Calculated properties

gas-phase reaction HfCpCl3 + SiH(OSiH3)3 → HfHCl3 + Si(OSiH3)3(cyclo[CHCHCHCHCH]), second reactant: a molecular model of a hydride; surface modeled: silica; ωB97X-D3(BJ) (remark: another of the model's groups binds in the highest saddle, which may lie too low); activation entropy at 298 K and 1 bar (from separated reactants, singlet path): -225.0 J/(mol K); zero-point contribution to the activation enthalpy (from separated reactants, singlet path): 2.5 kJ/mol
gas-phase reaction Al(CH3CH(CH3)O)(CH3)2 + HOSiH2OSiH2OH → Al(OSiH2OSiH2OH)(CH3)2 + CH3CH(CH3)OH, path: proton relay through the neighboring OH; second reactant: a molecular model of a pair of neighbouring silanols; surface modeled: silica; ωB97X-D3(BJ); activation entropy at 298 K and 1 bar (from separated reactants, singlet path): -246.8 J/(mol K); zero-point contribution to the activation enthalpy (from separated reactants, singlet path): -3.3 kJ/mol
the gas-phase ligand exchange SiH3N(CH3)2 + Zn(C2H5)2 → SiH3CH2CH3 + Zn(N(CH3)2)(C2H5); ωB97X-D3(BJ); activation entropy at 298 K and 1 bar (from separated reactants, singlet path): -206.5 J/(mol K); zero-point contribution to the activation enthalpy (from separated reactants, singlet path): 6.4 kJ/mol
gas-phase reaction Hf(MeCp)2(CH3)2 + Si(NH2)4 → Hf(NHSi(NH2)3)(MeCp)2(CH3) + CH4, second reactant: a molecular model of an amino group; surface modeled: silicon nitride; ωB97X-D3(BJ); activation entropy at 298 K and 1 bar (from separated reactants, singlet path): -206.6 J/(mol K); zero-point contribution to the activation enthalpy (from separated reactants, singlet path): 2.0 kJ/mol
the gas-phase ligand exchange RuF5 + SiH2Cl2 → RuHF4 + SiHCl2F; ωB97X-D3(BJ); activation entropy at 298 K and 1 bar (from separated reactants, quartet path): -175.0 J/(mol K); zero-point contribution to the activation enthalpy (from separated reactants, quartet path): 5.3 kJ/mol
the gas-phase protolysis MoOF4 + N2H4 → MoO(NH2NH)F3 + HF; ωB97X-D3(BJ); activation entropy at 298 K and 1 bar (from separated reactants, singlet path): -178.1 J/(mol K); zero-point contribution to the activation enthalpy (from separated reactants, singlet path): -2.0 kJ/mol
the gas-phase reaction CoCp(CO)2 + SiH(NH2)3 → CoH(CO)2 + Si(NH2)3(cyclo[CHCHCHCHCH]), second reactant: a molecular model of a hydride on nitride; surface modeled: silicon nitride; ωB97X-D3(BJ) (remark: another of the model's groups binds in the highest saddle, which may lie too low); activation entropy at 298 K and 1 bar (from separated reactants, triplet path): -176.3 J/(mol K); zero-point contribution to the activation enthalpy (from separated reactants, triplet path): -2.1 kJ/mol
gas-phase reaction C6H5NH2 + cyclo[OSiH2OSiH2] → C6H5NHSiH2OSiH2OH, second reactant: a molecular model of a siloxane ring of two Si; surface modeled: silica; ωB97X-D3(BJ); activation entropy at 298 K and 1 bar (from separated reactants, singlet path): -169.2 J/(mol K); zero-point contribution to the activation enthalpy (from separated reactants, singlet path): 5.8 kJ/mol
exchange reaction WF₆(g) + Al(CH₃)₃(g) → W(CH₃)F₅(g) + Al(CH₃)₂F(g); ωB97X-D3(BJ); activation entropy at 298 K and 1 bar (from separated reactants, singlet path): -172.2 J/(mol K); zero-point contribution to the activation enthalpy (from separated reactants, singlet path): 7.3 kJ/mol
gas-phase reaction between GaF₃ and SiH₃ yielding GaF₂ and SiH₃F by abstraction; ωB97X-D3(BJ); activation entropy at 298 K and 1 bar (from separated reactants, doublet path): -140.1 J/(mol K); zero-point contribution to the activation enthalpy (from separated reactants, doublet path): 8.3 kJ/mol
gas-phase reaction Ru(C6H6) + Si(OH)4 → RuH(OSi(OH)3)(C6H6), second reactant: a molecular model of a silanol, in a model with no Si-H; surface modeled: silica; ωB97X-D3(BJ) (ωB97X-V for some structures) (remark: another of the model's groups binds in the highest saddle, which may lie too low); activation entropy at 298 K and 1 bar (from separated reactants, singlet path): -182.6 J/(mol K); zero-point contribution to the activation enthalpy (from separated reactants, singlet path): -3.3 kJ/mol
gas-phase abstraction Ru(EtCp)2 + H → Ru(cyclo[C(CHCH3)CHCHCHCH])(EtCp) + H2; ωB97X-D3(BJ); activation entropy at 298 K and 1 bar (from separated reactants, doublet path): -95.6 J/(mol K); zero-point contribution to the activation enthalpy (from separated reactants, doublet path): -6.4 kJ/mol
the gas-phase abstraction Pt(CH3)2(CO)2 + H → Pt(CH2)(CH3)(CO)2 + H2; ωB97X-D3(BJ); activation entropy at 298 K and 1 bar (from separated reactants, doublet path): -94.0 J/(mol K); zero-point contribution to the activation enthalpy (from separated reactants, doublet path): -5.8 kJ/mol
the gas-phase reaction WCl5 + C6H5OH → W(OC6H5)Cl4 + HCl, second reactant: a molecular model of a phenolic hydroxyl; surface modeled: an oxidised carbon mask, or a resist; ωB97X-D3(BJ); activation entropy at 298 K and 1 bar (from separated reactants, doublet path): -178.1 J/(mol K); zero-point contribution to the activation enthalpy (from separated reactants, doublet path): -10.9 kJ/mol
abstraction reaction MoCl₄ + H → MoCl₃ + HCl in the gas phase; ωB97X-D3(BJ); activation entropy at 298 K and 1 bar (from separated reactants, quartet path): -89.9 J/(mol K); zero-point contribution to the activation enthalpy (from separated reactants, quartet path): 11.9 kJ/mol
gas-phase reaction RuO4 + cyclo[NHSiH2NHSiH2] → RuO3(cyclo[NSiH2NHSiH2])(OH), second reactant: a molecular model of a silazane ring of two Si; surface modeled: silicon nitride; ωB97X-D3(BJ) (remark: a structure keeps a stray imaginary mode; spin-contaminated); activation entropy at 298 K and 1 bar (from separated reactants, singlet path): -152.2 J/(mol K); zero-point contribution to the activation enthalpy (from separated reactants, singlet path): -10.0 kJ/mol